a single H adatom on bare TiN(100) by r2SCAN+rVV10 → d_min(adatom–Ti) at the lowest-energy adsorption site 1.76 Å, adatom height at the lowest-energy site, relative to the outermost atom of the clean surface 1.84 Å, net atomic charge from Bader analysis at the most stable site -0.53 e, magnitude of the adatom's Hirshfeld magnetic moment (spin only) at the lowest-energy site 0.00 μ_B
amorphous Si₃N₄ surface with 4.3 NH₂ nm⁻² and 4.3 NH nm⁻², SiH4 adsorbed, 1.16 nm² slab cell, gas phase at 10 Pa by transition-state theory on rev-vdW-DF2//r2SCAN+rVV10 (remark: not checked against measurements; one patch of a glass that a learned potential made; the slab has a lower form) → lg θeq for molecular adsorption at 250 °C, with no reactions considered -7.9
SiMe4 adsorbed on bare NiSi(010), in the setting Pnma, whose b is the shortest axis, undissociated, 0.89 molecules/nm² by r2SCAN+rVV10 (remark: not checked against measurements; the thin slab distorts; the surface is metastable, as it has a lower form) → adsorption energy, defined as E(adsorbate/surface) − E(surface) − E(free adsorbate) -0.52 eV
pristine copper (111) substrate, Cl atom (in Al2Cl5; bonded to Al, and to Cu of the surface; one of 2 alike) of reacted Al2Cl6 (split into Al2Cl5 (on Cu) and Cl (on Cu)), surface concentration Γ = 1.14 nm⁻² by RPBE ΔSCF on r2SCAN+rVV10 geometries (remark: not checked against measurements; other products may be lower) → Cl 2p3/2 binding energy plus the adsorbate-free surface's work function minus the 2p3/2 binding energy of Cl bonded to Al in gaseous Al₂Cl₆ -2.91 eV
Sb–I bond in gas-phase SbI by r2SCAN-D4//ωB97X-D3(BJ) (remark: not checked against measurements) → ΔE_diss(0 K) 2.19 eV
amorphous In-Ga-O with In:Ga = 3:1, In atom (bonded to 4 O; to 5 O without the defect; 3.65 Å from the defect) at an O vacancy holding one H (charge +1; as H on metal; the missing O was bonded to 3 In and 1 Ga; nearest metals Ga at 1.7 Å, In at 2.2 Å, In at 2.5 Å, Ga at 3.3 Å and In at 3.4 Å) by DFT (r2SCAN) (remark: not checked against measurements; a learned potential made the glass; without the cell's charged background, about 0.2 eV higher per unit of positive charge; with the core hole its sign may differ) → ΔEB(In 1s, initial state) with respect to the pristine-film In average 0.45 eV, initial-state indium 1s core-electron binding energy minus that of the same atom without the defect -0.02 eV
surface reaction CCHCC_ads → CHC_ads + C2_ads over Mo(110) by harmonic transition-state theory on rev-vdW-DF2 (remark: this method missed its lab check on barriers) → base-10 logarithm of the forward reaction rate constant in s⁻¹ at 200 °C 10.0, base-10 logarithm of the forward reaction rate constant in s⁻¹ at 300 °C 10.5, base-10 logarithm of the forward reaction rate constant in s⁻¹ at 400 °C 10.9, log10 kb (s⁻¹ per site, unit coverages) at 300 °C 1.4
Sr-doped layered hexagonal ZnO (4.17% of cation sites, layers held flat), unstressed, disorder represented by a single Zn₄₆Sr₂O₄₈ quasirandom cell by HSE06 on r2SCAN+rVV10 geometries (remark: not checked against measurements) → highest occupied level relative to that of the wurtzite phase, aligned at the anions -0.09 eV, CBM offset from the wurtzite phase with alignment at the anions 0.03 eV
gas-phase AsH₃⁺ formation via e⁻ + MoCl₅(AsH₃) → MoCl₅ + AsH₃⁺ + 2e⁻ by B2GP-PLYP-D3(BJ)//ωB97X-D3(BJ) (remark: not checked against measurements) → thermochemical onset at 0 K 10.27 eV
[Ru(NH₃)₂(H₂O)₄]²⁺(aq), octahedral structure, 2S + 1 = 1 by ωB97M-V/SMD//B3LYP-D4 with no outer waters → E(HOMO) -8.056 eV, LUMO energy (may be a diffuse state) 0.394 eV, Gibbs energy of solvation in a continuum solvent -865.2 kJ mol⁻¹, dipole moment μ about the centre of mass 2.85 D
near-interface C dangling bond backed by three Si, SiO₂ on 4H-SiC(11̄00), interface 1, 0.4 Å inside the 4H-SiC by hybrid DFT (HSE06) (remark: one site in one model) → total spin moment in charge state -1 0.00 μ_B, shortest bond length of the C atom, to Si, charge state -1 1.782 Å, partial charge of the carbon atom from intrinsic atomic orbitals, charge state -1 -1.21 e
gas-phase DEA channel AlH₃(C₂H₄) + e⁻ → AlH₃⁻ + C₂H₄ by B2GP-PLYP-D3(BJ)//ωB97X-D3(BJ) (remark: not checked against measurements) → thermochemical onset at 0 K 0.13 eV
gas-phase reaction MoH2Cp2 + Si(NH2)4 → MoH2(NHSi(NH2)3)Cp + CpH, second reactant: a molecular model of an amino group; surface modeled: silicon nitride by PW6B95-D3(BJ)//ωB97X-D3(BJ) (remark: not checked against measurements; the new group bends back onto the metal, which a surface may not allow) → enthalpy of reaction at 298 K 151.8 kJ mol⁻¹
isolated Ti⁰–Pt⁰ atom pair, for the lowest state found, signed by the polarity of the platinum end by scalar-relativistic r2SCAN → dipole at 1.3 Å internuclear separation 0.47 D, dipole at 1.4 Å internuclear separation 0.08 D, dipole at 1.5 Å internuclear separation -0.23 D, dipole at 1.6 Å internuclear separation -0.51 D, dipole at 1.8 Å internuclear separation -1.16 D, dipole at 2 Å internuclear separation -2.12 D
t-phase HfO₂ (space group P42/nmc), coherent with the (101) plane of the polar phase at 0% biaxial strain, in its own most stable orientation by r2SCAN+rVV10 (remark: this method missed its lab check) → relative energy (polar Pca2_1 film = 0) 82.9 meV per formula unit
single N-for-O substitution in amorphous-phase In₂O₃, on the site of a host O formerly bound to In (2.17 Å), In (2.18 Å), In (2.29 Å) and In (2.37 Å) by HISS (remark: a learned potential made the glass; not checked against measurements, and a related check on crystals missed; one site in one model) → (-/+) transition level below the conduction band 0.22 eV, (-/+) transition level above the valence band 2.67 eV